Calculated properties

Calculations on Fe₂Co₃Ga in #10 with r2SCAN meta-GGA yield a N(E) within ~0.4 eV of E_F of 0.333 states/eV per atom, a spin polarization P close to the Fermi level of 1.60 % and a largest single-site spin moment (m_max) of 2.971 Bohr magnetons.